[LAK on r2SCAN geometries] non-crystalline In–Ga–Zn oxide with [In]:[Ga]:[Zn] = 1:1:2, O atom (bonded to 1 In, 1 Ga and 1 Zn; 3.01 Å from the defect) at interstitial H (charge -1; as H on metal; nearest metals Zn at 1.7 Å, Ga at 1.7 Å, Zn at 2.6 Å, Ga at 3.2 Å and In at 3.3 Å) (remark: such values missed their lab check; a learned potential made the glass; usually not the lowest form at this charge; includes a lasting rearrangement of the glass): C_Q(¹⁷O) = 4.65 MHz